According to HSE06, ordered In0.25Al0.75Sb(11-20) surface [R3m] (4.4 Å film) has a calculated band gap of 2.0 eV. At the HSEsol level, In3P2As(1 0 0) surface [C2] (6.3 Å film) shows a calculated band gap of 1.2 eV. According to HSE06+D3(BJ), Ta2CSb2 [R-3m] has a calculated band gap of 0.0 eV. At the HISS level, Zr5Te4(0 0 1) surface [I4/m] (3.8 Å film) (remark: doubtful: the gap is so narrow that the bands may be crossed or inverted) shows a calculated band gap of 0.1 eV.